Calculated properties

We ran PBEsol on TiIrSi (P-6m2) and found that its bulk modulus is 226 GPa.
When the V$_{\mathrm{Au}}^{0}$ defect (next to 5 Au, 1 Ca and 4 Pt) in Au8 Ca1 Pt4 (C2/m, #12) (26-atom cell) is calculated with HSE06, the density of states within about 0.4 eV of the Fermi level is 0.339 states/eV per atom.
We ran SCAN+rVV10 on the Cd$_{\mathrm{Ga}}$ defect (next to 6 Co and 2 Fe) in Co5 Fe1 Ga6 (C2/m, #12) (1 in 12) (remark: doubtful: it includes the strain energy of another functional's geometry) and found that its substitution energy is 2.0 eV.
We ran PBEsol+D3(BJ) on Pb substituting for Tl (site 1 of 2) in RbLaTl2I6 (R3) (1 in 6) (remark: doubtful: it includes the strain energy of another functional's geometry) and found that its substitution energy is 1.5 eV.
When a two-dimensional crystal of At2 Pb1 (P6$_{3}$mc, #186) (2 layers) is calculated with LDA, the calculated band gap is 1.8 eV.
We ran HSE12s on Br2 Co1 H4 O2 (C2/m, #12) (remark: doubtful) and found that its calculated widest gap near the Fermi level is 5.105 eV.
We ran PBEsol on Pb substituting for Mn in L12 MnPt3 (Pm-3m) (1 in 8) (remark: doubtful) and found that its density of states within about 0.4 eV of the Fermi level is 0.770 states/eV per atom.
We ran optB86b-vdW on Ca1 Mn1 Sb2 (P4/nmm, #129) (remark: not the ground state) and found that its density of states within about 0.2 eV of the Fermi level is 0.655 states/eV per atom, its spin polarisation near the Fermi level is -7.47 % and its largest spin moment on one atom is 3.008 μB.
We ran HISS on the V$_{\mathrm{Ni}}^{0}$ defect in Cu1 Ni1 Ru1 (P3m1, #156) (27-atom cell) and found that its density of states within about 0.4 eV of the Fermi level is 0.695 states/eV per atom.
We ran SevenNet-0 (machine-learned potential) on the (0 1 0) facet of B4 Ru1 U1 (Cmmm, #65) (14.0 Å film) and found that its surface energy is 1.9 J/m2.
When C7 Hf2 Ta5 (R-3m, #166) is calculated with r²SCAN+rVV10 (remark: doubtful: it includes the strain energy of another functional's geometry), the formation energy is -0.9 eV/atom.
When a neutral Ga vacancy (13-fold site) in BaRhPd2Ga4 (R-3m) (32-atom cell) is calculated with r²SCAN, the mean outward shift of the defect site's first shell of neighbours is -0.034 Å and the largest shift of a host atom is 0.126 Å.
We ran MACE-MPA-0 (machine-learned potential) on In4GaAs5 (I-4m2) and found that its bulk modulus is 54 GPa.
When Mo1 Te2 (P6$_{3}$mc, #186) is calculated with HISS, the calculated band gap is 1.3 eV. In the lab, Mo1 Te2 (P63/mmc) shows a band gap of 1.0 eV (single crystal, resistivity versus temperature).
We ran r²SCAN on ordered In$_{0.125}$Ga$_{0.375}$Al$_{0.5}$Sb$_{0.5}$As$_{0.5}$ (P1, #1) and found that its volume is 27 Å³/atom.
When Cl4 Mo1 (C2/m, #12) is calculated with rVV10, the formation energy is -1.1 eV/atom. Experimentally, Cl4 Mo1 (C2/m) has a formation enthalpy of -504.2 kJ/mol (monoclinic, 298 K).
We ran r²SCAN+SOC on the (11-20) facet of As2 Cu2 Y1 (P-3m1, #164) (8.1 Å film) and found that its work function is 4.4 eV.
When Sr4 Zn1 (I4/mmm, #139) is calculated with HSE06, the density of states within about 0.4 eV of the Fermi level is 0.900 states/eV per atom.
When As1 P1 S8 Sc2 (P1, #1) is calculated with sX-LDA (remark: doubtful: it includes the strain energy of another functional's geometry), the energy of mixing from ScPS4 and ScAsS4 in the P-1 structure is 1.105 meV/atom.
When NiRh2S4 (Fd-3m) is calculated with HSE06, the calculated band gap is 0.0 eV.
When CsRb3F8 (Immm) is calculated with HISS+SOC, the volume is 20 Å³/atom.
We ran r²SCAN on a neutral O vacancy (site 3 of 3) in B-Ta2O5 (C2/c) (28-atom cell, Ta-rich) and found that its formation energy is 2.4 eV.
We ran LAK on a neutral H interstitial in HfTaC2 (R-3m) (28-atom cell, from the pure elements) (remark: doubtful: it includes the strain energy of another functional's geometry) and found that its formation energy is 1.9 eV.
When Cd2 Mn3 Sc2 Zn2 (Fmm2, #42) is calculated with r²SCAN, the density is 7.198 g/cm³, the mean distance to the nearest neighbour is 2.600 Å, the lattice constant a is 4.843 Å, the lattice constant b is 13.64 Å, the lattice constant c is 8.526 Å and the mean distance from Zn to its 13 nearest neighbours is 2.925 Å.
When Cd substituting for In in Zr2InSn (P4/mmm) (1 in 8) is calculated with LDA, the density of states within about 0.4 eV of the Fermi level is 0.601 states/eV per atom.
When the (1 1 0) facet of Al1 Mg1 Ni2 (P4/mmm, #123) (8.1 Å film) is calculated with PBEsol, the density of states within about 0.2 eV of the Fermi level is 0.595 states/eV per atom.
When the Si$_{\mathrm{P}}$ defect in H1 Mg1 Na3 O8 P2 (P-1, #2) (1 in 6) is calculated with HSE06, the lattice constant a is 5.164 Å, the lattice constant b is 5.238 Å, the lattice constant c is 6.873 Å, the mean distance from the doped site to its 4 nearest neighbours is 1.621 Å and the change in volume per atom is 1.294 %.
We ran r²SCAN on the (100) surface of LaRu2GeN (Cmcm) (7.9 Å film) and found that its surface energy is 1.8 J/m2.
We ran r²SCAN on the Pt$_{\mathrm{Li}}$ defect in Fr1 Li1 Po1 (P4/nmm, #129) (1 in 8) and found that its net spin moment of the cell is 1 μB and its largest spin moment on one atom is 0.474 μB.
We ran HSE06 on m-HfO$_{2}$ and found that its calculated band gap is 5.7 eV. Experimentally, HfO2 (P21/c) has a band gap of 5.8 eV (monoclinic).
When Al8P7As (Amm2) is calculated with LDA, the calculated widest gap near the Fermi level is 1.333 eV and the calculated gap between filled and empty levels is 1.333 eV.
We ran PBEsol on the Rb$_{\mathrm{Ba}}$ defect in Al1 Ba1 Pd1 Si2 (I-4m2, #119) (1 in 5) and found that its substitution energy is 2.2 eV.